Calculated properties

At the r²SCAN+U level, alluaudite-type AgCo₃(HPO₄)₂(PO₄) shows an average QTAIM atomic volume of Ag of 17.6 Å³, an average QTAIM atomic volume of Co of 9.4 Å³, an average QTAIM atomic volume of H of 1.2 Å³, an average QTAIM atomic volume of P of 2.8 Å³ and an average QTAIM atomic volume of O of 13.4 Å³.
At the r²SCAN level, TbPtSi in Pnma shows an average QTAIM atomic volume of Tb of 15.8 Å³, an average QTAIM atomic volume of Pt of 24.4 Å³ and an average QTAIM atomic volume of Si of 15.9 Å³.
At the r²SCAN level, TiV₆Mo₂ in C2/m, monoclinic shows an average QTAIM atomic volume of Ti of 10.9 Å³, an average QTAIM atomic volume of V of 12.9 Å³ and an average QTAIM atomic volume of Mo of 19.6 Å³.
At the r²SCAN+U level, Sc₂CrSbO₈ in Cmmm, orthorhombic shows an average QTAIM atomic volume of Sc of 8.2 Å³, an average QTAIM atomic volume of Cr of 6.6 Å³, an average QTAIM atomic volume of Sb of 9.2 Å³ and an average QTAIM atomic volume of O of 12.8 Å³.
According to r²SCAN+rVV10, RbCaPS₄ in P2₁/m, monoclinic has an average QTAIM atomic volume of Rb of 27.9 Å³, an average QTAIM atomic volume of Ca of 13.6 Å³, an average QTAIM atomic volume of P of 9.8 Å³ and an average QTAIM atomic volume of S of 31.5 Å³.
At the r²SCAN level, MoFeNi₆ in P4/mmm, tetragonal shows an average QTAIM atomic volume of Mo of 12.8 Å³, an average QTAIM atomic volume of Fe of 10.3 Å³ and an average QTAIM atomic volume of Ni of 11.1 Å³.
At the r²SCAN level, K₂Mg₂Nb₄O₁₃ in C2/m, monoclinic shows an average QTAIM atomic volume of K of 19.2 Å³, an average QTAIM atomic volume of Mg of 4.7 Å³, an average QTAIM atomic volume of Nb of 9.5 Å³ and an average QTAIM atomic volume of O of 15.4 Å³.
At the r²SCAN+rVV10 level, Ba6BiSb2P in P21/c shows an average QTAIM atomic volume of Ba of 34.7 Å³, an average QTAIM atomic volume of Bi of 63.9 Å³, an average QTAIM atomic volume of Sb of 68.0 Å³ and an average QTAIM atomic volume of P of 45.5 Å³.
According to r²SCAN, Y2Rh3ZnGa4 in P-4m2 has an average QTAIM atomic volume of Y of 15.7 Å³, an average QTAIM atomic volume of Rh of 22.3 Å³, an average QTAIM atomic volume of Zn of 15.1 Å³ and an average QTAIM atomic volume of Ga of 16.0 Å³.
According to r²SCAN, ScCo6Ga6 in Immm has an average QTAIM atomic volume of Sc of 11.1 Å³, an average QTAIM atomic volume of Co of 12.5 Å³ and an average QTAIM atomic volume of Ga of 14.6 Å³.
According to r²SCAN, cubic antiperovskite Na₃OCl has an average QTAIM atomic volume of Na of 9.6 Å³, an average QTAIM atomic volume of O of 21.5 Å³ and an average QTAIM atomic volume of Cl of 38.8 Å³.
According to r²SCAN+rVV10, C₃₁H₃₄Co₃O₆P₃ in P1, triclinic has an average QTAIM atomic volume of Co of 10.2 Å³, an average QTAIM atomic volume of H of 6.8 Å³, an average QTAIM atomic volume of C of 11.3 Å³, an average QTAIM atomic volume of P of 9.8 Å³ and an average QTAIM atomic volume of O of 19.5 Å³.
According to r²SCAN+rVV10, La₆BiSb₃Te₂ in C2/m, monoclinic has an average QTAIM atomic volume of La of 24.7 Å³, an average QTAIM atomic volume of Bi of 46.3 Å³, an average QTAIM atomic volume of Sb of 44.6 Å³ and an average QTAIM atomic volume of Te of 44.2 Å³.
According to r²SCAN, CuVF₆ in P-1, triclinic has an average QTAIM atomic volume of Cu of 9.0 Å³, an average QTAIM atomic volume of V of 6.5 Å³ and an average QTAIM atomic volume of F of 13.6 Å³.
At the r²SCAN level, YCo₃Ga₂ in Cmmm, orthorhombic shows an average QTAIM atomic volume of Y of 15.2 Å³, an average QTAIM atomic volume of Co of 15.1 Å³ and an average QTAIM atomic volume of Ga of 14.6 Å³.
According to r²SCAN+rVV10, Ca₃P₂ in P-3m1, trigonal has an average QTAIM atomic volume of Ca of 15.1 Å³ and an average QTAIM atomic volume of P of 42.7 Å³.